Simulation summary

According to HSE06, the (0 1 0) surface plane of TiCu3O4 (space group Cm, monoclinic) (thickness t = 5.9 Å) (remark: doubtful: it includes the strain energy of another functional's geometry) has a surface energy σ of 0.35 J/m2.